r2SCAN gives Ag₂Pd(NO₂)₄ (P2₁/c) an electrons per atom (filled shells, O 2p) of 4.4 and a band centre from the valence band top (filled shells, O 2p) of -4.45 eV.

r2SCAN predicts that CuZn₂Ga (Pmmn) has an electrons per atom (filled shells, Cu 3d) of 9.8, a band centre from the Fermi level (filled shells, Cu 3d) of -3.78 eV, an electrons per atom (filled shells, Zn 3d) of 10, a band centre from the Fermi level (filled shells, Zn 3d) of -8.13 eV, an electrons per atom (filled shells, Ga 4s) of 1.6 and a band centre from the Fermi level (filled shells, Ga 4s) of -6.82 eV.

r2SCAN predicts that La₂Pd₄AuSi₃ (P4̄m2) has an electrons per atom (filled shells, Au 5d) of 9.6, a band centre from the Fermi level (filled shells, Au 5d) of -4.80 eV, an electrons per atom (filled shells, Si 3p) of 2.8 and a band centre from the Fermi level (filled shells, Si 3p) of -3.15 eV.

r2SCAN+rVV10 gives SrPb₃Sn₂Se₆ (C2/m) an electrons per atom (filled shells, Se 4p) of 4.7 and a band centre from the valence band top (filled shells, Se 4p) of -2.75 eV.

r2SCAN+rVV10 predicts that BaPdTe (P6₃/mmc) has an electrons per atom (filled shells, Te 5p) of 5.0 and a band centre from the valence band top (filled shells, Te 5p) of -3.83 eV.

r2SCAN+rVV10 gives GaSn₅Te₆ (C2/m) an electrons per atom (filled shells, Te 5s) of 1.8, a band centre from the Fermi level (filled shells, Te 5s) of -11.37 eV, an electrons per atom (filled shells, Te 5p) of 4.3 and a band centre from the Fermi level (filled shells, Te 5p) of -2.92 eV.

r2SCAN predicts that Ti6BAs2 (P-62m) has an electrons per atom (filled shells, As 4p) of 3.9 and a band centre from the Fermi level (filled shells, As 4p) of -4.21 eV.

r2SCAN gives Ti₅TaC₃ (C2/m) an electrons per atom (filled shells, Ti 3d) of 2.8, a band centre from the Fermi level (filled shells, Ti 3d) of -1.90 eV, an electrons per atom (filled shells, Ta 5d) of 3.9, a band centre from the Fermi level (filled shells, Ta 5d) of -2.49 eV, an electrons per atom (filled shells, C 2p) of 3.4 and a band centre from the Fermi level (filled shells, C 2p) of -3.56 eV.